DFT results

bare W(110) surface, reaction MoCp2H2 → MoH(C5H5)2* + H* (MoCp2H2 = bis(cyclopentadienyl)dihydridomolybdenum) at a full inhibitor layer of butanethiol (bound by BuSH → C4H9* + S* + ½ H2; 2.7 per nm²), A = 1.48 nm² per cell by r2SCAN+rVV10 (remark: not checked against measurements; a spectator ligand has slipped on or left its metal; the inhibitors move aside, over an unknown barrier) → energy change of reaction from isolated reactants to adsorbed products -0.59 eV
Si(001) 2×1 surface without co-adsorbates, reaction Br* + H* → HBr(g) (recombinative desorption) at facing atoms of two dimer rows (Ge-Br and Ge-H), A = 2.36 nm² per surface cell by r2SCAN+rVV10 (remark: not checked against measurements; a bare dimer is flat rather than buckled in some state; a state with two lone dangling bonds may have a lower, spin-polarized form) → reaction energy with products at infinite separation 2.00 eV
reaction Mo((CH3)3CNH)((CH3)3CN)(NH)* → Mo((CH3)3CNH2)((CH3)3CN)N* on Mo/N-terminated β-Mo2N(001) by rev-vdW-DF2 (remark: this method puts whole depositions too far uphill) → reaction energy with each species adsorbed separately 0.68 eV
Ru(CH3CH(CH2)CH3)Cl(CO)3* dissociation to RuCl(CO)3* and CH3CH(CH2)CH3* on Al-terminated RuAl(100) by optB88-vdW//rev-vdW-DF2 (remark: this method puts whole depositions too far uphill) → reaction energy with each species adsorbed separately -0.72 eV
dissociation of adsorbed cyclo[CH(O)CHCHCHCHCH] into cyclo[CCHCH(O)CHCHCH]* and H* on Ir(211) by optB88-vdW//rev-vdW-DF2 (remark: not checked against measurements) → reaction energy with each species adsorbed separately 0.30 eV
the reaction CH3CCHCCH2* → CH3CCHCCH* + H* on Si-terminated NiSi2(111) by RPBE//rev-vdW-DF2 (remark: not checked against measurements) → reaction energy with each species adsorbed separately 0.62 eV
dissociative splitting of B2(ads) to 2 B(ads) over Si-terminated TaSi2 (10-12) by rev-vdW-DF2 (remark: not checked against measurements) → reaction energy with each species adsorbed separately -0.35 eV
*CH2CHCHCH2 → *CH2CHCHCH + *H over Ru(10-11) by optB88-vdW//rev-vdW-DF2 (remark: not checked against measurements) → reaction energy with each species adsorbed separately -0.28 eV
the reaction Al(N(CH3)2)(EtCp)* → Al(N(CH3)2)* + (EtCp)* on Al/Ir-terminated IrAl(110) by optB88-vdW//rev-vdW-DF2 (remark: this method puts whole depositions too far uphill) → reaction energy with each species adsorbed separately -0.14 eV
amorphous GeO2, reaction Ge-O + H2O → Ge-OH + H-O of one molecule with one Ge-O bond, at one 1.76 Å bond picked as typical, with the attacked Ge bonded to 4 O, and the leaving O to 2 Ge at an angle of 126° to the bond by r2SCAN on r2SCAN+rVV10 geometries (remark: the same calculation in r2SCAN+rVV10 missed its lab check on reaction energies; a learned potential made the glass; other bonds change too) → energy of the product minus that of the free molecule plus the empty glass 0.12 eV
dissociation step *CHCHCHCC → *CHCHCH + *C2 on the (111) facet of NiSi terminated by both Ni and Si by RPBE//rev-vdW-DF2 (remark: not checked against measurements) → reaction energy with each species adsorbed separately -0.01 eV
Si(111) covered by 1 ML F (one per top Si atom), etch step (*Si)3SiF + ClF(g) → (*Si)2SiF2 + *SiCl (ClF breaking the Si-Si back bond), surface area of 1.15 nm² per cell by r2SCAN+rVV10 (remark: not checked against measurements; a ligand bridges two atoms, which the equation doesn't show; other bonds change too) → reaction energy with the separated reactants as the zero of energy -2.66 eV
CO2 dissociation to CO + O on Mo(110) with 7.1 preadsorbed CO per nm², in-plane cell area 1.12 nm² by RPBE//rev-vdW-DF2 (remark: not checked against measurements) → reaction energy with each species adsorbed separately -1.45 eV
cleavage of SiClCH3* into CH3* and SiCl* on IrSi(011) terminated by Si (axis convention b < a < c) by r2SCAN+rVV10//rev-vdW-DF2 (remark: not checked against measurements) → reaction energy with each species adsorbed separately 0.14 eV
reaction NiCp(NO)* → Ni(cyclo[CCHCHCHCH])(NO)* + H* on Ni(111) by rev-vdW-DF2 (remark: this method puts whole depositions too far uphill; a ligand is bound by another atom than usual) → reaction energy with each species adsorbed separately -0.58 eV
formation of N(CH3)2* and SiCl* from SiClN(CH3)2* on (021)-oriented C49-TiSi2 with silicon termination (axis convention a < c < b) by r2SCAN+rVV10//rev-vdW-DF2 (remark: not checked against measurements) → reaction energy with each species adsorbed separately -0.44 eV
a-HfO2 slab with 6.7 surface OH per nm², reaction Ru(tmm)(CO)3 → Ru(tmm)(CO)2* + CO (Ru(tmm)(CO)3 = tricarbonyl(trimethylenemethane)ruthenium) at a full inhibitor layer of (dimethylamino)trimethylsilane (bound by SiMe3(NMe2) + H* → SiC3H9* + C2H7N; 2.5 per nm²), A = 1.19 nm² per cell by r2SCAN+rVV10 (remark: not checked against measurements; one patch of a glass that a learned potential made) → energy change of reaction from isolated reactants to adsorbed products 1.69 eV
*SiCl3CH3 → *SiCl2CH3 + *Cl over Cu(111) by optB88-vdW//rev-vdW-DF2 (remark: not checked against measurements) → reaction energy with each species adsorbed separately -0.41 eV
the reaction Al(CH3CH(CH2)CH3)F* → AlF* + CH3CH(CH2)CH3* on Al-terminated γ-TiAl(110) by r2SCAN+rVV10//rev-vdW-DF2 (remark: this method puts whole depositions too far uphill; the slab's lower magnetic state isn't used) → reaction energy with each species adsorbed separately 0.67 eV
organosilicate glass (SiCOH) with 25% of its bridges as Si-CH2-Si (Si32C16O48H32 model), reaction Si-C + H2O → Si-OH + H-C of one molecule with one Si-C bond, representative scissile bond of 1.86 Å, attacked Si center bearing 2 O and 2 C, departing C bearing 2 H and 2 Si, angled 108°, 110° and 118° from that bond by r2SCAN+rVV10 (remark: this method missed its lab check on reaction energies; the glass is a bond-switching model) → energy of the product minus that of the free molecule plus the empty glass -0.36 eV
SiO* dissociation to O* + Si* over Si-terminated Mo3Si(110) by rev-vdW-DF2 (remark: not checked against measurements) → reaction energy with each species adsorbed separately 0.15 eV
clean germanium-terminated silicon (001) surface, 2×1, reaction Sb (adatom) + Ge (top layer) → Sb (top layer) + Ge (adatom) (an adatom's exchange into the top layer), A = 2.36 nm² per surface cell by rev-vdW-DF2//r2SCAN+rVV10 (remark: not checked against measurements) → reaction energy, E(products) − E(reactants) -0.11 eV
the reaction TiCl4* + Al* → TiCl3* + AlCl* on Al-terminated Al3Ti(110) by RPBE//rev-vdW-DF2 (remark: this method puts whole depositions too far uphill) → reaction energy with each species adsorbed separately -0.10 eV
C2H5(ads) → C2H4(ads) + H(ads) on Al-terminated Al3Ta(110) by optB88-vdW//rev-vdW-DF2 (remark: not checked against measurements) → reaction energy with each species adsorbed separately 0.76 eV